Simulation summary

BEEF-vdW run on Cu2PbSeTe2 (Cmc2_1, #36) (remark: doubtful: it includes the strain energy of another functional's geometry) finished: ΔHf = -0.11 eV atom⁻¹
HSE06 hybrid DFT run on Ca5O6Sr (C2/m, #12), -1.5% isotropic strain within the (001) plane finished: calculated band gap = 5.16 eV
PET-OMAD-S (machine-learned potential) run on alpha-cristobalite-like carbon dioxide finished: bulk modulus = 133 GPa [observed: CO2 (Pa-3): bulk modulus = 6.35 GPa (150 K, adiabatic)]
r2SCAN meta-GGA run on NiSn2 (R-3m, #166), in the AuSn2 lattice finished: lowest q = 0 optical phonon frequency ν_opt (minus sign if imaginary) = 36.71 cm^-1